Calculated properties

[r²SCAN] V_Si-3H complex near the Si4O5N2/Si(001) interface, depth in Si = 3.4 Å, relative to interface 1 (remark: one site in one model; a nearby site is lower; a lower state of another sort isn't counted; not checked against measurements): binding energy (positive if bound) relative to 3 separate atoms of interstitial H 5.5 Å into the Si (Fermi level at the CBM of Si) = 6.46 eV